DFT results

According to r²SCAN+rVV10, amorphous Hf54Ta25La21 oxide (remark: a learned potential made the glass) has a mass density ρ$_{m}$ of 8.417 g/cm^3, a modulus of elasticity in tension of 115 GPa, a ⟨CN_cation⟩ of 6.45, a mean bond length ⟨d⟩ of 2.176 Å and an E$_{form}$ of -3.57 eV/atom.
At the r²SCAN+rVV10 level, amorphous Si71Zr24Y5 oxynitride with 63% N (remark: a learned potential made the glass) shows a mass density ρ$_{m}$ of 3.674 g/cm^3, a modulus of elasticity in tension of 158 GPa, a ⟨CN_cation⟩ of 4.54, a mean bond length ⟨d⟩ of 1.900 Å and an E$_{form}$ of -1.90 eV/atom.
According to a learned potential, melt-quenched amorphous Si$_{0.68}$Al$_{0.25}$Y$_{0.07}$O$_{1.503}$N$_{0.225}$ has a ρ$_{mass}$ of 2.678 g/cm^3, an atomic number density ρ$_{0}$ of 74.25 atoms/nm³ and a ⟨CN_cation⟩ of 4.211.
At the r²SCAN+rVV10 level, melt-quenched amorphous (MgO)$_{0.625}$(Al$_{2}$O$_{3}$)$_{0.25}$(SiO$_{2}$)$_{0.125}$ (remark: a learned potential made the glass) shows a mass density ρ$_{m}$ of 2.988 g/cm^3, a modulus of elasticity in tension of 121 GPa, a ⟨CN_cation⟩ of 4.55, a mean bond length ⟨d⟩ of 1.904 Å and an E$_{form}$ of -3.07 eV/atom.
According to r²SCAN+rVV10, amorphous Al35Si28Zr19Y18 oxynitride with 10% N (remark: a learned potential made the glass) has a mass density ρ$_{m}$ of 3.879 g/cm^3, a modulus of elasticity in tension of 110 GPa, a ⟨CN_cation⟩ of 5.04, a mean bond length ⟨d⟩ of 1.973 Å and an E$_{form}$ of -3.13 eV/atom.
At the r²SCAN+rVV10 level, amorphous Sb38Ge22Te40 (remark: a learned potential made the glass) shows a mass density ρ$_{m}$ of 5.769 g/cm^3, a modulus of elasticity in tension of 26.4 GPa, an average number of nearest neighbors per atom of 2.93, a mean bond length ⟨d⟩ of 2.796 Å and an E$_{form}$ of 0.0695 eV/atom.
At the r²SCAN+rVV10 level, amorphous Ge34As26Te40 (remark: a learned potential made the glass) shows a mass density ρ$_{m}$ of 5.261 g/cm^3, a modulus of elasticity in tension of 26.8 GPa, an average number of nearest neighbors per atom of 2.94, a mean bond length ⟨d⟩ of 2.596 Å and an E$_{form}$ of 0.0785 eV/atom.
At the r²SCAN+rVV10 level, melt-quenched amorphous (SiO$_{2}$)$_{0.765}$(Al$_{2}$O$_{3}$)$_{0.235}$ (remark: a learned potential made the glass) shows a mass density ρ$_{m}$ of 2.330 g/cm^3, a modulus of elasticity in tension of 74.2 GPa, a ⟨CN_cation⟩ of 4.06, a mean bond length ⟨d⟩ of 1.673 Å and an E$_{form}$ of -3.01 eV/atom.
According to r²SCAN+rVV10, melt-quenched amorphous Ga$_{13}$Ag$_{9}$As$_{22}$Se$_{56}$ (remark: a learned potential made the glass) has a mass density ρ$_{m}$ of 4.970 g/cm^3, a modulus of elasticity in tension of 24.5 GPa, an average number of nearest neighbors per atom of 3.05, a mean bond length ⟨d⟩ of 2.489 Å and an E$_{form}$ of -0.212 eV/atom.
At the r²SCAN+rVV10 level, amorphous Y44Al31Ta25 oxide (remark: a learned potential made the glass) shows a mass density ρ$_{m}$ of 5.645 g/cm^3, a modulus of elasticity in tension of 116 GPa, a ⟨CN_cation⟩ of 5.75, a mean bond length ⟨d⟩ of 2.105 Å and an E$_{form}$ of -3.47 eV/atom.
At the r²SCAN+rVV10 level, melt-quenched amorphous Sb$_{35}$Se$_{33}$S$_{32}$ (remark: a learned potential made the glass) shows a mass density ρ$_{m}$ of 4.539 g/cm^3, a modulus of elasticity in tension of 18.8 GPa, a mean bond length ⟨d⟩ of 2.547 Å and an E$_{form}$ of -0.150 eV/atom.
According to r²SCAN+rVV10, melt-quenched amorphous (Al$_{2}$O$_{3}$)$_{0.82}$(La$_{2}$O$_{3}$)$_{0.1}$(Y$_{2}$O$_{3}$)$_{0.08}$ (remark: a learned potential made the glass) has a mass density ρ$_{m}$ of 3.803 g/cm^3, a modulus of elasticity in tension of 138 GPa, a ⟨CN_cation⟩ of 4.94, a mean bond length ⟨d⟩ of 1.958 Å and an E$_{form}$ of -3.34 eV/atom.
According to r²SCAN+rVV10, amorphous Hf54Zr46 oxide (remark: a learned potential made the glass) has a mass density ρ$_{m}$ of 7.568 g/cm^3, a modulus of elasticity in tension of 147 GPa, a ⟨CN_cation⟩ of 6.45, a mean bond length ⟨d⟩ of 2.113 Å and an E$_{form}$ of -3.70 eV/atom.
At the r²SCAN+rVV10 level, melt-quenched amorphous (In$_{2}$O$_{3}$)$_{0.465}$(SnO$_{2}$)$_{0.326}$(Ga$_{2}$O$_{3}$)$_{0.085}$(ZnO)$_{0.124}$ (remark: a learned potential made the glass) shows a mass density ρ$_{m}$ of 6.664 g/cm^3, a modulus of elasticity in tension of 116 GPa, a ⟨CN_cation⟩ of 5.54, a mean bond length ⟨d⟩ of 2.109 Å and an E$_{form}$ of -1.79 eV/atom.
According to a learned potential, melt-quenched amorphous (Al$_{2}$O$_{3}$)$_{0.349}$(Y$_{2}$O$_{3}$)$_{0.321}$(La$_{2}$O$_{3}$)$_{0.165}$(SiO$_{2}$)$_{0.165}$ has a ρ$_{mass}$ of 4.474 g/cm^3, an atomic number density ρ$_{0}$ of 73.22 atoms/nm³ and a ⟨CN_cation⟩ of 5.555.
At the r²SCAN+rVV10 level, a-In<sub>0.55</sub>Zn<sub>0.35</sub>Al<sub>0.1</sub>O<sub>1.325</sub> (remark: a learned potential made the glass) shows a mass density ρ$_{m}$ of 6.130 g/cm^3, a modulus of elasticity in tension of 99.3 GPa, a ⟨CN_cation⟩ of 4.95, a mean bond length ⟨d⟩ of 2.072 Å and an E$_{form}$ of -1.85 eV/atom.
At the r²SCAN+rVV10 level, melt-quenched amorphous (Ga$_{2}$O$_{3}$)$_{0.407}$(In$_{2}$O$_{3}$)$_{0.22}$(SnO$_{2}$)$_{0.374}$ (remark: a learned potential made the glass) shows a mass density ρ$_{m}$ of 6.136 g/cm^3, a modulus of elasticity in tension of 122 GPa, a ⟨CN_cation⟩ of 5.25, a mean bond length ⟨d⟩ of 2.019 Å and an E$_{form}$ of -1.88 eV/atom.
According to r²SCAN+rVV10, amorphous Sn68In32 oxide (remark: a learned potential made the glass) has a mass density ρ$_{m}$ of 6.711 g/cm^3, a modulus of elasticity in tension of 118 GPa, a ⟨CN_cation⟩ of 5.85, a mean bond length ⟨d⟩ of 2.100 Å and an E$_{form}$ of -1.76 eV/atom.
According to r²SCAN+rVV10, melt-quenched amorphous (TiO$_{2}$)$_{0.83}$(La$_{2}$O$_{3}$)$_{0.105}$(Bi$_{2}$O$_{3}$)$_{0.064}$ (remark: a learned potential made the glass) has a mass density ρ$_{m}$ of 5.172 g/cm^3, a modulus of elasticity in tension of 105 GPa, a ⟨CN_cation⟩ of 6.12, a mean bond length ⟨d⟩ of 2.131 Å and an E$_{form}$ of -3.23 eV/atom.
At the a learned potential level, melt-quenched amorphous Ge$_{5}$Si$_{20}$Te$_{41.2}$Se$_{33.8}$ shows a ρ$_{mass}$ of 4.152 g/cm^3, an atomic number density ρ$_{0}$ of 28.24 atoms/nm³ and an average number of nearest neighbors per atom of 2.538.
At the r²SCAN+rVV10 level, melt-quenched amorphous (In$_{2}$O$_{3}$)$_{0.235}$(SnO$_{2}$)$_{0.432}$(ZnO)$_{0.333}$ (remark: a learned potential made the glass) shows a mass density ρ$_{m}$ of 6.527 g/cm^3, a modulus of elasticity in tension of 111 GPa, a ⟨CN_cation⟩ of 5.36, a mean bond length ⟨d⟩ of 2.085 Å and an E$_{form}$ of -1.72 eV/atom.
According to r²SCAN+rVV10, amorphous Hf84Si8Ta8 oxide (remark: a learned potential made the glass) has a mass density ρ$_{m}$ of 8.894 g/cm^3, a modulus of elasticity in tension of 143 GPa, a ⟨CN_cation⟩ of 6.21, a mean bond length ⟨d⟩ of 2.075 Å and an E$_{form}$ of -3.60 eV/atom.
At the r²SCAN+rVV10 level, amorphous Hf94Zr6 oxynitride with 47% N (remark: a learned potential made the glass) shows a mass density ρ$_{m}$ of 9.752 g/cm^3, a modulus of elasticity in tension of 166 GPa, a ⟨CN_cation⟩ of 5.90, a mean bond length ⟨d⟩ of 2.133 Å and an E$_{form}$ of -2.73 eV/atom.
According to r²SCAN+rVV10, melt-quenched amorphous (Ta$_{2}$O$_{5}$)$_{0.333}$(ZrO$_{2}$)$_{0.453}$(HfO$_{2}$)$_{0.213}$ (remark: a learned potential made the glass) has a mass density ρ$_{m}$ of 7.317 g/cm^3, a modulus of elasticity in tension of 105 GPa, a ⟨CN_cation⟩ of 6.13, a mean bond length ⟨d⟩ of 2.056 Å and an E$_{form}$ of -3.32 eV/atom.